Computed values

fcc Rh symmetric tilt Σ5 (310)/[001] GB with Cl solute, 0.91 nm² per solute atom by PBEsol (remark: the same calculation in r2SCAN missed its lab check) -> ΔE_seg for the most stable segregation site, bulk Rh substitutional reference (negative = attractive) -1.55 eV